First-principles data

## InS2Sc (P63/mmc, No. 194)
a photodiode's simulation (drift-diffusion, with HSE06's gap and carriers and r²SCAN's spectrum) results
QE (λ = 850 nm): 0.00 %